D022 ZrAl3 (I4/mmm), Hg substituting for Al (site 2 of 2), 1 in 27 / DFT-PBE / electronic density of states near the Fermi level (within about 0.4 eV) 0.397 states/eV per atom
Ge<sub>5</sub>Si<sub>2</sub>C (P3m1, no. 156), In dopant on a Ge site (InGe) (site 4 of 5), 20% In-doped / DFT (LDA) / electronic density of states near the Fermi level (within about 0.4 eV) 0.157 states/eV per atom